DD-r²SCANH predicts that Pb substituting for Al in AgZn2AlO4 in I-42m (1 in 4) has a calculated gap between filled and empty levels of 0.923 eV, a net spin moment of the cell of 1 μB and a largest spin moment on one atom of 0.160 μB.
r²SCAN+D3(BJ) predicts that the point defect Pd_Br[0] in Rb₂PdBr₄Cl₂ in I4/mmm (36-atom supercell) has a calculated gap between filled and empty levels of 0.000 eV.
DFT-r2SCAN gives the point defect V_S[0] in ScSeS in P1̄ (36-atom supercell) a calculated gap between filled and empty levels of 0.000 eV.
r²SCAN+D3(BJ)-ATM predicts that SnSi₂ in P2/m has a calculated gap between filled and empty levels of 0.173 eV.
HISS gives Sb₄Te₃ in C2/m a calculated gap between filled and empty levels of 0.066 eV.
PBE0 gives the point defect Pd_Cu in delafossite CuGaO₂ in R3̄m (14.3% Pd substitution) a calculated gap between filled and empty levels of 1.654 eV, a net spin moment of the cell of 1 μB and a largest spin moment on one atom of 0.466 μB.
GAM predicts that the point defect Ir_Ge[0] in half-Heusler NbIrGe (48-atom supercell) has a calculated gap between filled and empty levels of 0.000 eV.
LC-ωPBE predicts that the point defect V_Pb[0] (site 4 of 4) in Pb₈SSe₇ in Pmmm (32-atom supercell) (remark: doubtful) has a calculated gap between filled and empty levels of 4.350 eV.
HSEsol predicts that the point defect Pb_Cr in MgCr₃VS₈ in R3m (1/6 substitution) has a calculated gap between filled and empty levels of 0.172 eV, a net spin moment of the cell of 16 μB and a largest spin moment on one atom of 3.053 μB.
r²SCAN0 gives the point defect S_F in RbCl₂F in Cm (1/9 substitution) a calculated gap between filled and empty levels of 2.527 eV, a net spin moment of the cell of 1 μB and a largest spin moment on one atom of 0.415 μB.
DFT-PBEsol predicts that the point defect O_F (site 2 of 6) in Ag₃SbF₁₂ in P1̄ (1/24 substitution) has a calculated gap between filled and empty levels of 0.000 eV.
RS-DDH gives the point defect Ti_Sc in ScOF in Fddd (1/8 substitution) a calculated gap between filled and empty levels of 4.102 eV, a net spin moment of the cell of 1 μB and a largest spin moment on one atom of 0.890 μB.
MN15-L predicts that the point defect Sb_S (next to 1 Pt and 2 Zr) in ZrPt₂S₂Se₄ in Cm (25% Sb substitution) has a calculated gap between filled and empty levels of 0.000 eV.
SG4 predicts that Al3B3As4Sb2 in P3m1 has a calculated gap between filled and empty levels of 0.000 eV.
DFT-r2SCAN gives Se substituting for O in BaB2PbO6 in R-3 (1 in 24) a calculated gap between filled and empty levels of 1.813 eV.
revM06 gives the point defect Si_Al (site 3 of 5) in InAl₅As₂Sb₄ in P3m1 (1/20 substitution) (remark: doubtful: a missing or small moment may come from starting with too little spin, or none) a calculated gap between filled and empty levels of 0.000 eV, a net spin moment of the cell of 0.000 μB and a largest spin moment on one atom of 0.000 μB.
DFT-HSE06 gives the point defect As_Se in W₂SSeTe₂ in P3m1 (1/4 substitution) a calculated gap between filled and empty levels of 0.000 eV.
DFT-PBEsol gives the point defect As_In in chalcopyrite CuInSe₂ in I4̄2d (10% As substitution) a calculated gap between filled and empty levels of 0.136 eV.
r²SCAN+D3(BJ)-ATM predicts that the point defect Bi_Mo (site 2 of 3) in WMo₃S₇Te in Pm (1/12 substitution) (remark: doubtful: the moment doesn't fit the electron count, so bands are partly filled on this k-mesh) has a calculated gap between filled and empty levels of 0.000 eV.
HISS predicts that a nanosheet of Cr₂PdTe₆ has a calculated gap between filled and empty levels of 0.000 eV and a largest spin moment on one atom of 3.375 μB.
DFT-PBEsol predicts that the point defect As_S (site 2 of 2) in Ag₂In₂S₃Te in C2 (1/12 substitution) (remark: doubtful: the moment doesn't fit the electron count, so bands are partly filled on this k-mesh) has a calculated gap between filled and empty levels of 0.000 eV.
DD-r²SCANH gives ScBiO₄ in Cmmm a calculated gap between filled and empty levels of 2.238 eV.
sX-LDA gives the point defect Hf_Ta (site 2 of 2) in SrTa₄O₁₁ in P6₃22 (1/8 substitution) a calculated gap between filled and empty levels of 2.225 eV, a net spin moment of the cell of 1 μB and a largest spin moment on one atom of 0.516 μB.
DFT-HSE06 predicts that the point defect Hf_Ta in TaP in I4₁md (1/18 substitution) has a calculated gap between filled and empty levels of 0.000 eV.